Simulation summary

| crystal | space group | method | remark | formation energy from the elements [eV per atom] |
|---|---|---|---|---|
| Si3GeN4O2 | P1 | MS1 | - | -1.42 |
| NbMnIrNi | Pmmm | r2SCAN+rVV10 | - | -0.38 |
| Ti4InMgC2 | P-6m2 | PET-MAD-S 1.6 (machine-learned potential) | - | -0.71 |
| Ta2V3CN4 | P3m1 | DFT (PBEsol) | - | -1.08 |
| Al4SbP3 | Amm2 | r2SCAN meta-GGA | - | -0.55 |
| Sc4AuZn3 | P4/mmm | DFT (PBEsol) | - | -0.51 |
| Y2CuGe | Amm2 | r2SCAN-L | doubtful: it includes the strain energy of another functional's geometry | -0.63 |
| stannite-type Ag2ZnGeSe4 | - | AM05 | doubtful: it includes the strain energy of another functional's geometry | -0.27 |
| ZrMoSe4 | P-6m2 | MACE-MPA-0 (machine-learned potential) | doubtful: it includes the strain energy of another functional's geometry | -0.88 |
| Hf2Zr3MoN6 | P-62m | DFT-LDA | - | -1.91 |
| NaAgS | P4/nmm | HSE06 hybrid DFT | - | -0.67 |
| Ca2Ga4Se7S | Pm | r2SCAN meta-GGA | - | -1.18 |